Computed values

1. Ir$_5$Al$_6$(001) surface in Immm, no. 71, film thickness 19.0 Å: SOGGA (remark: doubtful: the k-mesh, or the interpolation on it, may be too coarse) workfunction 4.82 eV